crystal & symmetry & case & method & remark & result \\
\hline
L11 PtCu & R$\bar{3}$m, #166 & (10$\bar{1}$0) biaxial strain, ε = +0.8% & LDA & - & DOS near E$_F$ (about ±0.2 eV) 0.398 states/eV per atom; average electron speed at the Fermi level 7.860 10⁵ m/s; E(ε) − E(0) 1.951 meV/atom; average in-plane stress (tensile positive) 2.963 GPa \\
CoPt3Ni2Ta3 & Imm2 & - & PBEsol & doubtful: the cell isn't fully relaxed & net spin moment 0.0 μB/atom \\
SrCdSCl$_2$ & P2/m, #10 & - & rVV10 & - & formation energy -1.8 eV/atom \\
CrCo$_2$ & Cm, #8 & under 8 GPa pressure & PBEsol & - & V/N 10 Å^3/atom \\
GaAl$_2$B$_2$As$_5$ & R3m, #160 & - & N12 & - & hole effective mass (harmonic mean over directions) 0.180 m0 \\
Ta2Mn3Al & P4/mmm & -2.4% biaxial strain in the (110) plane & optB86b-vdW & - & DOS near E$_F$ (about ±0.2 eV) 0.864 states/eV per atom; spin polarization near the Fermi level -69.33 %; largest local magnetic moment (spin contribution) 0.828 Bohr magnetons; E(ε) − E(0) 19.66 meV/atom; average in-plane stress (tensile positive) -10.24 GPa \\
Cs$_2$AuBi & Cmcm, #63 & - & WC & - & V/N 41 Å^3/atom \\
Zr$_2$ReTe$_6$ & C2/m, #12 & - & HSE06 & - & DOS near E$_F$ (about ±0.2 eV) 0.274 states/eV per atom \\
Cs$_2$LiAlH$_6$ & Fm$\bar{3}$m, #225 & - & SevenNet-l3i5 (machine-learned potential) & - & lowest optical phonon frequency at Γ (imaginary shown as negative) -239.1 cm^-1 \\
C$_6$H$_{14}$N$_4$O$_4$S$_2$ & P$\bar{1}$, #2 & under 0.5 GPa pressure & GW (G₀W₀@HSE06) & - & computed band-gap energy 6.0 eV \\
LiNbCoAl & F$\bar{4}$3m, #216 & -2.4% uniaxial strain parallel to [110] & r2SCAN & - & E$_{onset}$ (α = 10 μm⁻¹) 1.419 eV; R(589 nm) 67.19 %; RI at 589 nm 6.956; extinction coefficient k at 589 nm 4.637; RI at 193 nm 1.953; extinction coefficient k at 193 nm 1.897 \\
Lu$_4$FeZn$_3$ & P4/mmm, #123 & - & HSE06 & - & computed band-gap energy 0.0 eV \\